Simulation summary

EuCrO2 in P4/mmm / r²SCAN / net moment: 0.0 μB/atom
AgGaSeS in Pna21 / GGA-PBE / net moment: 0.0 μB/atom